First-principles data

1. B₄Al₂PSb₅ [#156]: PBEsol N(E) within ~0.4 eV of EF 0.151 states/eV per atom
2. Au₂AlGaSSe₃ [#1]: PET-MAD-S 1.6 (machine-learned potential) volume per atom 23.9 A^3/atom
3. LiLa₂AuO₂S₂ [#115]: MACE-MPA-0+D3(BJ) (machine-learned potential) C44 31.13 GPa, νH 0.296, polycrystalline P-wave velocity 4.437 km s⁻¹, isotropic aggregate VS 2.388 km s⁻¹, ΘD (elastic) 306.7 K
4. 1T-ZrSe2 [P-3m1], at 0.5 GPa: HSE06+D3(BJ) calculated band gap 0.47 eV; vs lab value: ZrSe2 (1T, P-3m1) at ambient pressure: band gap = 1.1 eV